Calculated properties

| Crystal | System | Method | Remark | Stable charge across the gap of Si [e] |
|---|---|---|---|---|
| Si(001)/Si₄O₅N₂ interface | Si dangling bond (backed by three Si, a centre of the Pb family) with Sb in place of the Si near the interface, 0.9 Å deep in Si, measured from interface 1 | HSE | one site in one model; shallow levels aren't counted | 0.00 |
| Ti on Si's site near the interface of SiO2 on Si(001) (model 3) | 1.6 Å into the amorphous SiO2 from interface 2, at a site bonded to 4 O | HSE | one site in one model; shallow levels aren't counted | 0.00 |